We ran HSE06 on r²SCAN geometries on an O vacancy holding one H (charge 0; as H on metal; the missing O was bonded to 2 Ga and 1 Zn; nearest metals Ga at 1.7 Å, Ga at 1.8 Å, Zn at 2.4 Å, Ga at 2.9 Å and Ga at 3.1 Å) in non-crystalline Ga-Zn oxide of metal composition Ga:Zn = 5:1 (remark: not checked against measurements; a learned potential made the glass; this form is never the stable one in HSE06) and found that its standard deviation of the full EPR spectrum due to In, Ga and H hyperfine splittings is 50.3 mT, its second-moment width √M2 of the full In, Ga and H ESR hyperfine envelope omitting the nucleus with the largest share of M2 is 21.5 mT and its spin PR (fraction of the ~170-atom supercell) is 0.040. When an O vacancy (charge +1; the missing O was bonded to 2 Ga and 2 Zn; nearest metals Ga at 1.8 Å, Zn at 1.9 Å, Ga at 2.4 Å, Zn at 2.4 Å and Ga at 3.5 Å) in non-crystalline In–Ga–Zn oxide with [In]:[Ga]:[Zn] = 1:3:6 is calculated with HSE06 on r²SCAN geometries (remark: not checked against measurements; a learned potential made the glass; this form is never the stable one in HSE06), the standard deviation of the full EPR spectrum due to In, Ga and H hyperfine splittings is 102.5 mT, the second-moment width √M2 of the full In, Ga and H ESR hyperfine envelope omitting the nucleus with the largest share of M2 is 2.6 mT and the spin PR (fraction of the ~150-atom supercell) is 0.032. We ran LAK on r²SCAN geometries on an O vacancy (charge +1; the missing O was bonded to 2 Ga and 1 Zn; nearest metals Ga at 1.5 Å, Ga at 2.0 Å, Zn at 2.1 Å, Ga at 3.3 Å and Ga at 3.4 Å) in non-crystalline Ga-Zn oxide of metal composition Ga:Zn = 1:1 (remark: not checked against measurements; a learned potential made the glass; this form is never the stable one in HSE06) and found that its standard deviation of the full EPR spectrum due to In, Ga and H hyperfine splittings is 57.3 mT, its second-moment width √M2 of the full In, Ga and H ESR hyperfine envelope omitting the nucleus with the largest share of M2 is 2.3 mT and its spin PR (fraction of the ~160-atom supercell) is 0.045. When an O vacancy holding one H (charge 0; as H on metal; the missing O was bonded to 1 In, 1 Ga and 1 Zn; nearest metals Zn at 1.7 Å, In at 2.0 Å, Ga at 2.4 Å, Ga at 3.4 Å and Ga at 3.6 Å) in melt-quenched amorphous InGaZnO4 (quench rate 3 K/ps) is calculated with r²SCAN (remark: not checked against measurements; a learned potential made the glass; this form is never the stable one in HSE06), the standard deviation of the full EPR spectrum due to In, Ga and H hyperfine splittings is 240.7 mT, the second-moment width √M2 of the full In, Ga and H ESR hyperfine envelope omitting the nucleus with the largest share of M2 is 30.3 mT and the spin PR (fraction of the ~170-atom supercell) is 0.053. When an O vacancy (charge +1; the missing O was bonded to 2 Ga and 1 Zn; nearest metals Zn at 1.8 Å, Ga at 1.9 Å, Ga at 2.3 Å, Zn at 2.8 Å and Ga at 3.4 Å) in non-crystalline Ga-Zn oxide of metal composition Ga:Zn = 1:2 is calculated with LAK on r²SCAN geometries (remark: not checked against measurements; a learned potential made the glass; it may ionize in a larger cell; this form is never the stable one in HSE06), the standard deviation of the full EPR spectrum due to In, Ga and H hyperfine splittings is 58.9 mT, the second-moment width √M2 of the full In, Ga and H ESR hyperfine envelope omitting the nucleus with the largest share of M2 is 3.3 mT and the spin PR (fraction of the ~160-atom supercell) is 0.053. When interstitial H (charge 0; as H on metal; nearest metals Zn at 1.8 Å, Zn at 1.9 Å, Zn at 2.9 Å, Zn at 2.9 Å and Ga at 3.2 Å) in non-crystalline In–Ga–Zn oxide with [In]:[Ga]:[Zn] = 1:1:4 is calculated with LAK on r²SCAN geometries (remark: not checked against measurements; a learned potential made the glass; this form is never the stable one in HSE06), the standard deviation of the full EPR spectrum due to In, Ga and H hyperfine splittings is 14.3 mT, the second-moment width √M2 of the full In, Ga and H ESR hyperfine envelope omitting the nucleus with the largest share of M2 is 1.3 mT and the spin PR (fraction of the ~160-atom supercell) is 0.031. We ran r²SCAN on an O vacancy (charge +1; the missing O was bonded to 2 In and 1 Ga; nearest metals Ga at 1.6 Å, In at 2.5 Å, In at 2.6 Å, Zn at 2.9 Å and Ga at 2.9 Å) in non-crystalline In–Ga–Zn oxide with [In]:[Ga]:[Zn] = 2:3:1 (remark: not checked against measurements; a learned potential made the glass; this form is never the stable one in HSE06) and found that its standard deviation of the full EPR spectrum due to In, Ga and H hyperfine splittings is 100.6 mT, its second-moment width √M2 of the full In, Ga and H ESR hyperfine envelope omitting the nucleus with the largest share of M2 is 61.5 mT and its spin PR (fraction of the ~170-atom supercell) is 0.041. We ran LAK on r²SCAN geometries on an O vacancy (charge +1; the missing O was bonded to 3 In and 1 Ga; nearest metals In at 2.1 Å, In at 2.1 Å, Ga at 2.4 Å, In at 2.6 Å and In at 3.6 Å) in non-crystalline In-Ga oxide of metal composition In:Ga = 3:1 (remark: not checked against measurements; a learned potential made the glass; it may ionize in a larger cell; this form is never the stable one in HSE06) and found that its standard deviation of the full EPR spectrum due to In, Ga and H hyperfine splittings is 242.6 mT, its second-moment width √M2 of the full In, Ga and H ESR hyperfine envelope omitting the nucleus with the largest share of M2 is 79.9 mT and its spin PR (fraction of the ~180-atom supercell) is 0.061. We ran LAK on r²SCAN geometries on an O vacancy (charge +1; the missing O was bonded to 3 In; nearest metals In at 1.8 Å, In at 2.3 Å, In at 3.4 Å, In at 3.6 Å and In at 3.7 Å) in non-crystalline In-Zn oxide of metal composition In:Zn = 2:1 (remark: not checked against measurements; a learned potential made the glass; it may ionize in a larger cell; this form is never the stable one in HSE06) and found that its standard deviation of the full EPR spectrum due to In, Ga and H hyperfine splittings is 383.0 mT, its second-moment width √M2 of the full In, Ga and H ESR hyperfine envelope omitting the nucleus with the largest share of M2 is 64.0 mT and its spin PR (fraction of the ~170-atom supercell) is 0.050. When an O vacancy holding one H (charge 0; as H on metal; the missing O was bonded to 2 In and 2 Zn; nearest metals In at 2.0 Å, Zn at 2.1 Å, In at 2.2 Å, Zn at 2.3 Å and Zn at 3.0 Å) in non-crystalline In-Zn oxide of metal composition In:Zn = 1:1 is calculated with LAK on r²SCAN geometries (remark: not checked against measurements; a learned potential made the glass; it may ionize in a larger cell; this form is never the stable one in HSE06), the standard deviation of the full EPR spectrum due to In, Ga and H hyperfine splittings is 196.5 mT, the second-moment width √M2 of the full In, Ga and H ESR hyperfine envelope omitting the nucleus with the largest share of M2 is 14.0 mT and the spin PR (fraction of the ~160-atom supercell) is 0.063. We ran LAK on r²SCAN geometries on an O vacancy (charge +1; the missing O was bonded to 2 In and 1 Zn; nearest metals Zn at 1.7 Å, In at 1.8 Å, In at 2.3 Å, In at 3.3 Å and Zn at 3.6 Å) in amorphous In-Zn oxide (In:Zn = 1:2) (remark: not checked against measurements; a learned potential made the glass; this form is never the stable one in HSE06) and found that its standard deviation of the full EPR spectrum due to In, Ga and H hyperfine splittings is 214.5 mT, its second-moment width √M2 of the full In, Ga and H ESR hyperfine envelope omitting the nucleus with the largest share of M2 is 3.1 mT and its spin PR (fraction of the ~160-atom supercell) is 0.063. When an O vacancy (charge +1; the missing O was bonded to 3 In and 1 Ga; nearest metals In at 2.4 Å, In at 2.4 Å, In at 2.6 Å, Ga at 2.9 Å and Zn at 3.1 Å) in non-crystalline In–Ga–Zn oxide with [In]:[Ga]:[Zn] = 1:2:1 is calculated with LAK on r²SCAN geometries (remark: not checked against measurements; a learned potential made the glass; it may ionize in a larger cell; this form is never the stable one in HSE06), the standard deviation of the full EPR spectrum due to In, Ga and H hyperfine splittings is 557.2 mT, the second-moment width √M2 of the full In, Ga and H ESR hyperfine envelope omitting the nucleus with the largest share of M2 is 55.2 mT and the spin PR (fraction of the ~170-atom supercell) is 0.043. We ran r²SCAN on an O vacancy (charge +1; the missing O was bonded to 1 In and 2 Ga; nearest metals Ga at 1.5 Å, Ga at 2.0 Å, In at 2.5 Å, Ga at 3.3 Å and Ga at 3.6 Å) in non-crystalline In-Ga oxide of metal composition In:Ga = 1:5 (remark: not checked against measurements; a learned potential made the glass; this form is never the stable one in HSE06) and found that its standard deviation of the full EPR spectrum due to In, Ga and H hyperfine splittings is 56.3 mT, its second-moment width √M2 of the full In, Ga and H ESR hyperfine envelope omitting the nucleus with the largest share of M2 is 26.8 mT and its spin PR (fraction of the ~180-atom supercell) is 0.042. We ran LAK on r²SCAN geometries on interstitial H (charge 0; with a neutral H atom or a hole on O) in non-crystalline In–Ga–Zn oxide with [In]:[Ga]:[Zn] = 3:1:2 (remark: not checked against measurements; a learned potential made the glass; such forms are almost never the stable ones; most sites ionize in HSE06) and found that its standard deviation of the full EPR spectrum due to In, Ga and H hyperfine coupling, averaged over 9 sites is 21.1 mT, its standard deviation σ of the entire electron paramagnetic resonance spectrum due to indium, gallium and hydrogen hyperfine splittings, smallest of 9 sites is 13.6 mT, its rms width of the whole ESR spectrum from In, Ga and H hyperfine splittings (largest of 9 sites) is 30.7 mT and its SD (1σ) of the rms width of the whole EPR hyperfine pattern (In, Ga and H nuclei, 9 sites) is 6.2 mT. When an O vacancy holding one H (charge 0; as H on metal; the missing O was bonded to 2 Ga and 1 Zn; nearest metals Ga at 1.7 Å, Zn at 2.0 Å, Ga at 2.8 Å, Ga at 3.3 Å and Ga at 3.3 Å) in amorphous In-Ga-Zn oxide (In:Ga:Zn = 1:3:2) is calculated with HSE06 on r²SCAN geometries (remark: not checked against measurements; a learned potential made the glass; it may ionize in a larger cell; this form is never the stable one in HSE06), the standard deviation of the full EPR spectrum due to In, Ga and H hyperfine splittings is 83.1 mT, the second-moment width √M2 of the full In, Ga and H ESR hyperfine envelope omitting the nucleus with the largest share of M2 is 27.1 mT and the spin PR (fraction of the ~170-atom supercell) is 0.033. We ran HSE06 on r²SCAN geometries on an O vacancy (charge +1; the missing O was bonded to 4 Zn; nearest metals Zn at 1.8 Å, Zn at 1.9 Å, Zn at 2.0 Å, Zn at 2.5 Å and Zn at 3.2 Å) in non-crystalline In-Zn oxide of metal composition In:Zn = 1:5 (remark: not checked against measurements; a learned potential made the glass; this form is never the stable one in HSE06) and found that its standard deviation of the full EPR spectrum due to In, Ga and H hyperfine splittings is 2.6 mT, its second-moment width √M2 of the full In, Ga and H ESR hyperfine envelope omitting the nucleus with the largest share of M2 is 1.7 mT and its spin PR (fraction of the ~150-atom supercell) is 0.073. We ran HSE06 on r²SCAN geometries on an O vacancy (charge +1; the missing O was bonded to 3 Ga; nearest metals Ga at 1.7 Å, Ga at 1.9 Å, Ga at 2.6 Å, Zn at 3.4 Å and Ga at 3.4 Å) in non-crystalline In–Ga–Zn oxide with [In]:[Ga]:[Zn] = 1:4:1 (remark: not checked against measurements; a learned potential made the glass; this form is never the stable one in HSE06) and found that its standard deviation of the full EPR spectrum due to In, Ga and H hyperfine splittings is 59.8 mT, its second-moment width √M2 of the full In, Ga and H ESR hyperfine envelope omitting the nucleus with the largest share of M2 is 23.1 mT and its spin PR (fraction of the ~170-atom supercell) is 0.037. When an O vacancy (charge +1; the missing O was bonded to 3 Ga; nearest metals Ga at 1.7 Å, Ga at 1.9 Å, Ga at 2.0 Å, Ga at 3.1 Å and Ga at 3.4 Å) in amorphous Ga2O3 is calculated with LAK on r²SCAN geometries (remark: not checked against measurements; a learned potential made the glass; this form is never the stable one in HSE06), the standard deviation of the full EPR spectrum due to In, Ga and H hyperfine splittings is 82.2 mT, the second-moment width √M2 of the full In, Ga and H ESR hyperfine envelope omitting the nucleus with the largest share of M2 is 12.0 mT and the spin PR (fraction of the ~180-atom supercell) is 0.039. When interstitial H (charge 0; as H on metal; nearest metals Zn at 1.7 Å, In at 2.2 Å, In at 2.8 Å, In at 3.0 Å and Ga at 3.2 Å) in amorphous In-Ga-Zn oxide (In:Ga:Zn = 10:1:1) is calculated with LAK on r²SCAN geometries (remark: not checked against measurements; a learned potential made the glass; the structure isn't a minimum in HSE06; this form is never the stable one in HSE06), the standard deviation of the full EPR spectrum due to In, Ga and H hyperfine splittings is 20.3 mT, the second-moment width √M2 of the full In, Ga and H ESR hyperfine envelope omitting the nucleus with the largest share of M2 is 14.8 mT and the spin PR (fraction of the ~180-atom supercell) is 0.039. When an O vacancy (charge +1; the missing O was bonded to 3 In; nearest metals In at 2.1 Å, In at 2.1 Å, In at 2.5 Å, Zn at 2.9 Å and In at 3.3 Å) in non-crystalline In–Ga–Zn oxide with [In]:[Ga]:[Zn] = 4:2:3 is calculated with r²SCAN (remark: not checked against measurements; a learned potential made the glass; it may ionize in a larger cell; this form is never the stable one in HSE06), the standard deviation of the full EPR spectrum due to In, Ga and H hyperfine splittings is 223.7 mT, the second-moment width √M2 of the full In, Ga and H ESR hyperfine envelope omitting the nucleus with the largest share of M2 is 107.7 mT and the spin PR (fraction of the ~170-atom supercell) is 0.077. When an O vacancy (charge +1; the missing O was bonded to 2 In and 2 Zn; nearest metals In at 1.8 Å, In at 2.3 Å, Zn at 2.5 Å, Zn at 2.9 Å and Zn at 2.9 Å) in non-crystalline In-Zn oxide of metal composition In:Zn = 1:3 is calculated with LAK on r²SCAN geometries (remark: not checked against measurements; a learned potential made the glass; it may ionize in a larger cell; this form is never the stable one in HSE06), the standard deviation of the full EPR spectrum due to In, Ga and H hyperfine splittings is 290.0 mT, the second-moment width √M2 of the full In, Ga and H ESR hyperfine envelope omitting the nucleus with the largest share of M2 is 38.5 mT and the spin PR (fraction of the ~150-atom supercell) is 0.051.